WMo3 in R-3m, (0001) surface, 3.7 Å film | GGA-PBE | work function: 4.08 eV
titanium palladium silicide (TiPdSi₂) in P2₁/m, No. 11, (010) face, slab thickness = 7.1 Å | GGA-PBE | work function: 4.52 eV
SSe₃Sn₃Te₂, 2D sheet | GGA-PBEsol (remark: doubtful) | work function: 5.36 eV
CN₂Nb₃ in Immm, No. 71, (001) face, slab thickness = 14.1 Å | GGA-PBEsol | work function: 3.45 eV
Fe₃Co intermetallic in Cmmm, No. 65, (010) face, slab thickness = 8.1 Å | GGA-PBE | work function: 4.81 eV
LaSe, (110) film, about 8 Å thick | DFT-LDA | work function: 2.80 eV
NiAgCu₂ intermetallic in P2₁/m, No. 11, (010) face, slab thickness = 6.6 Å | GGA-PBE | work function: 4.08 eV
rock salt SSc in Fm-3m, No. 225, (110) face, slab thickness = 9.1 Å | r²SCAN+rVV10 | work function: 3.01 eV
Cu in Fm-3m, (001) surface, 8.9 Å film | GGA-PBEsol | work function: 4.63 eV [measured: work function = 4.6 eV (single crystal, (001) face)]
GeNi₂Si, (100) thin film, ~9 Å thick, outermost Ge replaced by Pd | GGA-PBE | work function: 4.78 eV
AgIn intermetallic, (100) thin film, film thickness ~7 Å, plane indexed on the ordered lattice, Al replacing the outermost In atoms | r2SCAN meta-GGA | work function: 4.48 eV
hcp Pd in P63/mmc, (0001) surface, 13.7 Å film | r2SCAN meta-GGA | work function: 5.26 eV [measured: Pd (Fm-3m): work function = 5.12 eV (given as minus the chemical potential of the bulk metal)]
NaBi in P4/mmm, (110) surface, 9.7 Å film | GGA-PBEsol | work function: 3.16 eV
As₂Se₃, neutral As-site vacancy (3-fold site) in a sheet, 30-atom simulation cell | PW91 (remark: doubtful) | work function: 5.21 eV
Hf₂Ag intermetallic in I4/mmm, No. 139, (001) face, slab thickness = 17.7 Å | GGA-PBE | work function: 3.84 eV
lead tin telluride (PbSnTe₂), (110) thin film, ~10 Å slab cut parallel to {100} of the cubic parent structure, with Pt occupying the outermost Sn sites | GGA-PBEsol | work function: 4.72 eV
platinum cobalt oxide (PtCoO₂) in R-3m, No. 166, (11-20) face, slab thickness = 8.6 Å | r²SCAN+rVV10 | work function: 4.83 eV
half-Heusler InLiSn, (110) face, slab thickness = 9.4 Å | GGA-PBEsol | work function: 3.74 eV
PtS₂Te₂Zr in Pm, No. 6, 2D sheet, 1-layer-thick film | rev-vdW-DF2 (remark: doubtful) | work function: 4.56 eV
Sb₂Se₂Te, neutral Sb-site vacancy (next to 6 Se) in a sheet, with -1.5% equibiaxial in-plane strain applied to a 35-atom cell | GGA-PBE (remark: doubtful) | work function: 5.50 eV
hafnium zirconium nitride (HfZrN₂) in P-6m2, No. 187, (11-20) face, slab thickness = 4.7 Å | GGA-PBEsol | work function: 3.75 eV
MnP-type GeNi, (010) face, slab thickness = 5.2 Å | GGA-PBE | work function: 4.46 eV
Re in P63/mmc, (0001) surface, 6.7 Å film | r2SCAN meta-GGA | work function: 5.12 eV [measured: Re (hcp, P63/mmc): work function = 5.5 eV ((0001) face, highest reported value)]
CNTi₂ in R-3m, No. 166, (11-20) face, slab thickness = 7.5 Å | GGA-PBEsol | work function: 3.69 eV
Rh in Fm-3m, (311) surface, 17.1 Å film | GGA-PBEsol | work function: 4.93 eV [measured: Rh (Fm-3m): work function = 4.98 eV (thermionic)]
hcp La in P6₃/mmc, No. 194, (0001) face, slab thickness = 12.1 Å | GGA-PBE | work function: 3.21 eV [measured: La (α, hexagonal, P63/mmc): work function = 3.5 eV]
B1 InN, (001) face, slab thickness = 7.1 Å | PBE+D3 | work function: 4.33 eV
NbSb2 in C2/m, (110) surface, 13.4 Å film | GGA-PBEsol | work function: 4.68 eV
palladium tantalum niobium sulfide (PdTaNbS₆) in Cm, No. 8, 2D sheet, 2-layer-thick film | rev-vdW-DF2 | work function: 5.71 eV
C11b NbSi₂ in I4/mmm, No. 139, (100) face, slab thickness = 4.9 Å | GGA-PBEsol | work function: 4.16 eV [measured: NbSi2 (P6222): work function = 4.19 eV (298 K)]
SeTeZr in P-3m1, No. 164, 2D sheet, 1-layer-thick film | PBE+D3(BJ) | work function: 4.88 eV
copper antimonide (Cu₂Sb), (001) thin film, film thickness ~12 Å | optB88-vdW | work function: 4.65 eV